When a metal with a share of the trapped electrons at interstitial H (charge -1; with two electrons trapped on metals) in amorphous In-Zn mixed oxide with a molar In-to-Zn ratio of 5:1 is calculated with r2SCAN ΔSCF (remark: not checked against measurements; a learned potential made the glass; most sites may ionize in a larger cell; most sites include a lasting rearrangement of the glass; most sites are probably less stable than at charge +1), the 1σ spread of the In 3d core-level binding-energy shift over 13 sites where that atom is In is 0.20 eV. When the nearest metal to an H on metal at interstitial H (charge -1) in amorphous In-Ga oxide (In:Ga = 2:1) is calculated with LAK ΔSCF on r2SCAN geometries (remark: not checked against measurements; a learned potential made the glass; some sites include a lasting rearrangement of the glass; most sites probably have a lower form), the 1σ spread of the In 3d core-level binding-energy shift over 6 sites where that atom is In is 0.40 eV. We ran r2SCAN ΔSCF on the nearest metal to an H on metal at an O vacancy holding one H (charge -1; with two electrons trapped on metals) in amorphous In-Ga-Zn oxide (In:Ga:Zn = 4:2:3) (remark: not checked against measurements; a learned potential made the glass; most sites may ionize in a larger cell; some sites include a lasting rearrangement of the glass; most sites are probably less stable than at charge +1) and found that its 1σ spread of the In 3d core-level binding-energy shift over 5 sites where that atom is In is 0.31 eV. We ran LAK ΔSCF on r2SCAN geometries on the nearest metal to an H on metal at interstitial H (charge -1) in In-Ga-Zn oxide (amorphous, 10:1:1 metal atomic ratio) (remark: not checked against measurements; a learned potential made the glass; some sites include a lasting rearrangement of the glass; most sites probably have a lower form) and found that its 1σ spread of the In 3d core-level binding-energy shift over 14 sites where that atom is In is 0.24 eV.